Q: What does DFT (PBE) give for Ti₂Ag in I4/mmm, tetragonal (+1.5% biaxial strain in the (001) plane)?
A: The DOS within ~0.2 eV of EF is 0.581 states/eV per atom, the mean magnitude of the group velocity on the Fermi surface is 3.630 10⁵ m/s, the strain energy per atom is 1.033 meV per atom and the average in-plane normal stress (+ tensile, − compressive) is 1.038 GPa.